DFT results

Ta4Ti [C2/m] was studied in r²SCAN, where its bulk resistivity times mean free path, ρ_0λ equals 6.0 10⁻¹⁶ Ω m², its ρλ along the best axis equals 5.4 10⁻¹⁶ Ω m², its resistivity–mean free path product along the least favorable axis equals 6.5 10⁻¹⁶ Ω m² and its spin polarization of the current (negative for minority spin) equals 0.00 %.